Crystal; Space group; Functional; Result
orthorhombic Pt₃₅SnS₃₆; Pmm2, no. 25; r2SCANh; energy above the convex hull of competing phases 15 meV/atom
BiScO3; C2/c; r²SCAN; B_0 98 GPa
cubic FeZr₄Ru₃Te₄; P-43m, no. 215; HSE06; "calculated E_g^dir 2.08 eV; calculated band gap in the presence of spin-orbit coupling 1.68 eV"
tetragonal Zr₄NbGe₃; I4/mcm, no. 140; r²SCAN; "shear modulus μ 67 GPa; Young's modulus of elasticity 174 GPa"